{"compound": "MgHg3SeTe3", "space_group": "R3m, no. 160", "system": "(11-20) surface, 4.5 Å thick", "method": "hybrid DFT (HSE06)", "computed band gap [eV]": 2.23}
{"compound": "ReWCr10", "space_group": "P-1, no. 2", "method": "rev-vdW-DF2", "computed band gap [eV]": 0.00}
{"compound": "CaCu2Ge", "space_group": "P6_3/mmc, no. 194", "system": "(10-10) surface, 7.1 Å thick", "method": "HSEsol", "computed band gap [eV]": 0.00}
{"compound": "CaLaPd4Ga2", "space_group": "P-6m2, no. 187", "system": "(11-20) surface, 8.7 Å thick", "method": "hybrid DFT (HSE06)", "computed band gap [eV]": 0.00}
{"compound": "MoCo3Al2", "space_group": "P4/mmm", "method": "hybrid DFT (HSE06)", "computed band gap [eV]": 0.00}
{"compound": "ZrAuGa", "system": "(11-20) thin film, ~9 Å thick, outermost Au replaced by Cu", "method": "DFT (r2SCAN)", "computed band gap [eV]": 0.00}
{"compound": "Hf3Zn2In", "space_group": "P4/mmm, no. 123", "method": "DFT (r2SCAN)", "computed band gap [eV]": 0.00}
{"compound": "CrRu5Al4", "space_group": "P4/mmm, no. 123", "method": "v2-sregTM", "computed band gap [eV]": 0.00}